Q: What does DFT (PBE) give for Al3P2As [Cc] (remark: doubtful: it includes the strain energy of another functional's geometry)?
A: The energy relative to the Imm2 order is -0.414 meV/atom.

Task: estimate the LAK result for BaPbTiSnO6 [Aem2, No. 39] (remark: doubtful: it includes the strain energy of another functional's geometry).
Answer: energy relative to the Imm2 order 2.490 meV/atom

Q: What does PBE0 give for InGaAlP3 [C222, No. 21] (remark: doubtful: it includes the strain energy of another functional's geometry)?
A: The energy relative to the Imm2 order is 0.537 meV/atom.

Q: What does r2SCAN meta-GGA give for MgZn2S3 [Cc, No. 9]?
A: The energy relative to the Imm2 order is -0.343 meV/atom.

Q: What does DFT (PBE) give for TiWTaC3 [C2/m, No. 12] (remark: doubtful: it includes the strain energy of another functional's geometry)?
A: The energy relative to the Imm2 order is 3.994 meV/atom.

Q: What does DFT-LDA give for HfZr2CN2 [C2/c, No. 15] (remark: doubtful: it includes the strain energy of another functional's geometry)?
A: The energy relative to the Imm2 order is -1.236 meV/atom.

Task: estimate the DFT-LDA result for PbCd2S3 [Cc, No. 9] (ordered variant in Cc) (remark: doubtful: it includes the strain energy of another functional's geometry).
Answer: energy relative to the Imm2 order -7.816 meV/atom

Q: What does LDA (VWN) give for Pb3S2Se [Cmcm, No. 63] (remark: doubtful: it includes the strain energy of another functional's geometry)?
A: The energy relative to the Imm2 order is -1.593 meV/atom.

Q: What does DFT (PBEsol) give for Ga2AlAs3 [Cm, No. 8] (remark: doubtful: it includes the strain energy of another functional's geometry)?
A: The energy relative to the Imm2 order is -0.387 meV/atom.

Task: estimate the DFT (PBEsol) result for In2Ga2AlN5 [C222_1, No. 20] (remark: doubtful: it includes the strain energy of another functional's geometry).
Answer: energy relative to the Imm2 order 0.014 meV/atom

Q: What does revPBE give for HfNb3N4 [Pmm2, No. 25] (remark: doubtful: it includes the strain energy of another functional's geometry)?
A: The energy relative to the Imm2 order is 0.984 meV/atom.

Q: What does GFN1-xTB (tight binding) give for Ga2AlP3 [Cc, No. 9]?
A: The energy relative to the Imm2 order is -0.120 meV/atom.

Q: What does DFT-LDA give for Zn3S2Se [Cm, No. 8] (ordered variant in Cm)?
A: The energy relative to the Imm2 order is 2.684 meV/atom.

Q: What does RPBE give for HfTiVN3 [C2/m, No. 12] (remark: doubtful: it includes the strain energy of another functional's geometry)?
A: The energy relative to the Imm2 order is 6.139 meV/atom.

Q: What does B3LYP give for Sc2GaAl2Sb5 [Cm, No. 8] (ordered Cm structure with 50% unlike-atom pairs) (remark: doubtful: it includes the strain energy of another functional's geometry)?
A: The energy relative to the Imm2 order is 3.224 meV/atom.

Task: estimate the DFT-LDA result for AlZrTaC3 [C2/m, No. 12] (remark: doubtful: it includes the strain energy of another functional's geometry).
Answer: energy relative to the Imm2 order 12.47 meV/atom

Task: estimate the r2SCAN meta-GGA result for ScInAlN3 [C2/m, No. 12] (remark: doubtful: it includes the strain energy of another functional's geometry).
Answer: energy relative to the Imm2 order -8.476 meV/atom

Q: What does DFT (PBE) give for Sc3InAlN5 [C2/m, No. 12]?
A: The energy relative to the Imm2 order is -15.68 meV/atom.

Task: estimate the PET-OMat-S (machine-learned potential) result for TiWAl2Co2 [P-4m2, No. 115].
Answer: energy relative to the Imm2 order 82.62 meV/atom

Task: estimate the PBEsol0 result for ScInGaN3 [C2/c] (remark: doubtful: it includes the strain energy of another functional's geometry).
Answer: energy relative to the Imm2 order -1.193 meV/atom

Q: What does CHGNet 0.3.0+D3(BJ) (machine-learned potential) give for BaSrZr2O6 [P4/mmm, No. 123] (ordered P4/mmm structure with 67% unlike-atom pairs) (remark: doubtful: the cells may differ in a second way, such as a distortion that only some of them made, so their differences needn't come from the stated change)?
A: The energy relative to the Imm2 order is 15.94 meV/atom.

Q: What does DFT-LDA give for In2GaN3 [Cc, No. 9] (remark: doubtful: it includes the strain energy of another functional's geometry)?
A: The energy relative to the Imm2 order is -4.226 meV/atom.

Task: estimate the DFT-LDA result for Hf2ZrCN2 [C2/m] (C2/m order) (remark: doubtful: it includes the strain energy of another functional's geometry).
Answer: energy relative to the Imm2 order 0.500 meV/atom

Task: estimate the DFT (PBE) result for In3AsSb2 [Cm, No. 8] (ordered variant in Cm).
Answer: energy relative to the Imm2 order 0.000 meV/atom

Task: estimate the rigid-ion Morse (force field) result for Sn2SiGeO8 [Immm, No. 71].
Answer: energy relative to the Imm2 order -19.82 meV/atom

Q: What does HSE06 hybrid DFT give for GeSc2Se2Te2 [C2, No. 5] (remark: doubtful: it includes the strain energy of another functional's geometry)?
A: The energy relative to the Imm2 order is -6.636 meV/atom.

Task: estimate the PW91 result for Cd3SSe2 [Cm, No. 8] (remark: doubtful: it includes the strain energy of another functional's geometry).
Answer: energy relative to the Imm2 order 1.687 meV/atom

Task: estimate the PET-MAD-S 1.6 (machine-learned potential) result for Ga3AsSb2 [Cm, No. 8] (ordered variant in Cm).
Answer: energy relative to the Imm2 order 0.000 meV/atom

Task: estimate the AM05 result for Pb2ZrSnO6 [Amm2] (remark: doubtful: it includes the strain energy of another functional's geometry).
Answer: energy relative to the Imm2 order 15.78 meV/atom

Task: estimate the WC result for Ga3PAs2 [Cc, No. 9] (remark: doubtful: it includes the strain energy of another functional's geometry).
Answer: energy relative to the Imm2 order 4.611 meV/atom

Task: estimate the PBE+D3 result for In2GaP3 [Cc, No. 9] (remark: doubtful: it includes the strain energy of another functional's geometry).
Answer: energy relative to the Imm2 order -1.880 meV/atom

Task: estimate the DFT (PBEsol) result for GaAl2Sb3 [Cc, No. 9].
Answer: energy relative to the Imm2 order -0.069 meV/atom